formula; space group; system; method; remark; result
rhombohedral CdPtH6; R-3; lattice fixed to that of PdPtH6; r2SCAN; -; "average nearest-neighbour interatomic distance 1.677 Å; mean bond length between the Cd site and its 6 nearest neighbours 2.034 Å"
hexagonal ordered Mg0.75Zn0.25O; P-6m2; uniaxially strained by +3% along [11-20]; PBEsol; -; average volume per atom 11.2 Å3/atom
Sc3Ga4Si2; P-62m; -; HSE06; -; DOS near EF (about ±0.2 eV) 0.327 states/eV per atom
cubic MgLaScIn; F-43m; -; AM05; -; "DOS near EF (about ±0.2 eV) 0.798 states/eV per atom; Fermi velocity averaged over the Fermi surface 2.586 10⁵ m/s"
hexagonal RbY2AgS4; P-6m2; -; LDA; without LO-TO splitting; highest phonon wavenumber at q = 0 (without LO–TO splitting) 323 1/cm
hexagonal Ba2CuAu; P6_3/mmc; uniaxially strained by +0.75% along [1-100]; LDA; -; average volume per atom 34.1 Å3/atom
monoclinic CaCdAg4S4; C2/m; -; PET-OMAD-S+D3(BJ) (machine-learned potential); -; average volume per atom 18.7 Å3/atom
stibnite Sb2S3; Pnma; -; PET-MAD-S 1.6+D3(BJ) (machine-learned potential); -; lowest optical-branch frequency at the BZ center (negative for an imaginary mode) 26.69 1/cm
cubic LiTiPtGa; F-43m; -; PBEsol; -; "Poisson's ratio (Voigt–Reuss–Hill average) 0.279; longitudinal acoustic velocity (polycrystalline average) 5.162 km s⁻¹; transverse wave speed cT in a polycrystalline solid 2.858 km s⁻¹; Debye temperature from elastic wave velocities 394.0 K"
K2Te; Fm-3m; +4.5% uniaxial strain along [001]; SCAN; -; "energy difference ΔE with respect to the unstrained lattice 4.343 meV per atom; applied uniaxial stress (σ > 0 for tension) 0.890 GPa"
monoclinic NbV7Ru4; Cm; -; r2SCAN; -; average volume per atom 13.6 Å3/atom
rhombohedral Pb3MgSe2Te2; R3m; -; LDA; -; average volume per atom 28.2 Å3/atom
LaScAl2; P4/mmm; -; r2SCAN; -; "DOS near EF (about ±0.2 eV) 0.520 states/eV per atom; Fermi velocity averaged over the Fermi surface 4.282 10⁵ m/s; directionally averaged bare plasma frequency 3.825 eV; intraband plasma energy for polarisation parallel to the basal plane 4.005 eV; c-axis Drude plasma frequency 3.436 eV; ρ × λ (directional average) 18.62 10⁻¹⁶ Ω m²"
trigonal ScInAlN3; P3m1; -; PET-MAD-S 1.6 (machine-learned potential); -; average volume per atom 10.7 Å3/atom
Fe5Rh; C2/m; -; r2SCAN; -; calculated band gap 0.00 eV
Ba3Br2Cl4; Amm2; -; LDA; -; average electron effective mass 0.58 m_0